Calculated properties

1. Ruddlesden–Popper Sr$_4$Ti$_3$O$_{10}$, -1% biaxial strain in the (001) plane: r²SCAN+D3(BJ) mean atomic volume 12.3 Å3/atom
2. Mg$_2$ScTaO$_6$ (R3), +1.5% biaxial strain in the (0001) plane: PBEsol static dielectric constant 20.5
3. In4Al4P3As5 (Cm): r²SCAN+D3(BJ)-ATM enthalpy of formation -0.50 eV/atom
4. SrAg2Te2 (P-3m1): PET-OMat-S (machine-learned potential) (remark: doubtful: the cell is unstable against strain in DFT) elastic stiffness coefficient c$_{11}$ 64.61 GPa, elastic stiffness coefficient c$_{12}$ 33.68 GPa, elastic stiffness coefficient c$_{13}$ 28.23 GPa, elastic stiffness coefficient c$_{33}$ 62.39 GPa, elastic stiffness coefficient c$_{44}$ -9.68 GPa
5. ZrVW$_4$ (F-43m): PET-OMAD-S (machine-learned potential) (remark: without LO-TO splitting) highest optical phonon frequency at Γ 293 cm^-1
6. ordered Ag$_2$AuTa$_{0.5}$Nb$_{0.5}$S$_4$ (P-4m2): LDA computed bandgap energy 0.98 eV
7. VPd$_2$Ag (P4/mmm): BLYP enthalpy of formation -0.18 eV/atom
8. CsAlC$_2$S$_6$ (R-3): SevenNet-0 (machine-learned potential) elastic stiffness coefficient c$_{44}$ 4.78 GPa, ω$_{max}$(Γ) of the simulation cell 807.2 cm^-1, ν (Hill average) 0.343, speed of sound (longitudinal, polycrystalline) 3.685 km/s, transverse elastic wave velocity in the polycrystal 1.801 km/s, Debye temperature Θ$_D$ from the average sound velocity 206.3 K